| Formula | Case | Functional | Result |
|---|---|---|---|
| gaseous MoCp(CO)2(NO) | name: dicarbonyl(cyclopentadienyl)(nitrosyl)molybdenum | ωB97X-D3(BJ) | Hirshfeld charge q(Mo) 0.36 e; charge on the Cp moiety from Hirshfeld population analysis -0.02 e; net Hirshfeld charge of each carbonyl (CO) ligand -0.07 e; Hirshfeld charge on the nitrosyl ligand -0.19 e |
| gaseous Mo(SiH3)F5⁺ | doublet, rearranged, cation of: pentafluoro(silyl)molybdenum | ωB97X-D3(BJ) | Hirshfeld charge q(Mo) 1.20 e; minimum Hirshfeld charge on a single F atom -0.14 e; most positive Hirshfeld charge on a single F atom -0.11 e; Mo Hirshfeld spin population 0.79; lowest Hirshfeld spin population among the fluorine atoms 0.01; highest Hirshfeld spin population among the fluorine atoms 0.09 |